fluorinated monoclinic HfO2(001), with 7.6 bridging F per nm², B atom (bonded to 4 H and B; 1.8 Å above the adsorbate-free surface's top heavy atom) of intact adsorbed B2H6, coverage 0.95 per nm²; r²SCAN+rVV10 (remark: one of several forms of this termination; the surface is metastable, as it has a lower form; at best metastable, as a reacted form is lower); smallest bond length d(B–H): 1.18 Å; largest bond length d(B–H): 1.31 Å; B–B bond length: 1.73 Å